Computed values

Calculations on the MoSi₂(101̄1) surface reaction SiH₂Cl* → SiH₂* + Cl* (hexagonal crystal structure, Si-terminated slab) with harmonic transition-state theory on optB88-vdW//rev-vdW-DF2 (remark: the same calculation in rev-vdW-DF2 missed its lab check on barriers; the path may rise further; only an estimate, as no saddle converged) yield a log₁₀(k_−1/s⁻¹), reverse step, per site with θ = 1 for each reacting adsorbate, T = 300 °C of 7.3.
Calculations on the surface reaction Si₃H₈(ads) + Cl(ads) → SiH₃SiH₂SiH₂(ads) + HCl(ads) on Si-terminated C49 TiSi₂(021) (a < c < b setting) with harmonic transition-state theory on optB88-vdW//rev-vdW-DF2 (remark: the same calculation in rev-vdW-DF2 missed its lab check on barriers) yield a log₁₀(k_−1/s⁻¹), reverse step, per site with θ = 1 for each reacting adsorbate, T = 300 °C of 3.6.
With harmonic transition-state theory on RPBE//rev-vdW-DF2, we obtain for the reaction RuF* → Ru* + F* on Ru(0001) precovered with 11.8 O per nm² (1.02 nm² cell) (remark: the products may have a lower form, or attract) a log₁₀(k_−1/s⁻¹), reverse step, per site with θ = 1 for each reacting adsorbate, T = 300 °C of 13.1.
With harmonic transition-state theory on rev-vdW-DF2, we obtain for Al(CH₃)₃* + MoF₆* → Al(CH₃)₃F* + MoF₅* on Mo(110) (remark: this method missed its lab check on barriers; only an estimate, as no saddle converged) a log₁₀(k_−1/s⁻¹), reverse step, per site with θ = 1 for each reacting adsorbate, T = 300 °C of -1.3.
With harmonic transition-state theory on r²SCAN+rVV10//rev-vdW-DF2, we obtain for the reaction Al(CH3CH(CH2)CH3)(Cp)* → Al(Cp)* + CH3CH(CH2)CH3* on Al-terminated θ-CuAl2(001) (remark: the same calculation in rev-vdW-DF2 missed its lab check on barriers; the path may not begin at the reactant's pose) a log₁₀(k_−1/s⁻¹), reverse step, per site with θ = 1 for each reacting adsorbate, T = 300 °C of 8.3.
With harmonic transition-state theory on RPBE//rev-vdW-DF2, we obtain for the reaction H2* → 2 H* on Rh(111) precovered with 2.0 CH2CHCH2 per nm² (1.01 nm² cell) a log₁₀(k_−1/s⁻¹), reverse step, per site with θ = 1 for each reacting adsorbate, T = 300 °C of 8.7 and a common logarithm of the reaction probability per surface collision from the gas phase at 300 °C, layer blocking not included of -0.6.